Hf6Al2N (Fm-3m) / r²SCAN / N(EF) with SOC: 0.89 per eV per atom / cohesive energy with SOC: 5.94 eV per atom